Crystal, Case, Functional, Remark, ΔG at 25 °C from the separated reactants to the first transition state (Si–O bond formation with hydrogen transfer) [kJ/mol]
reaction in which H2O2 in water oxidizes the silicon–germanium bond of the SiGe model cluster Si(GeH3)2F-GeH3, "3 extra explicit H2O, [etchant] = 1 M, multistep oxidation pathway", LC-ωPBE-D3(BJ)/SMD//B3LYP-D4, "this method missed its lab check; in ωB97M-V/SMD it lies below a neighboring minimum, so is no barrier from that side", 48.5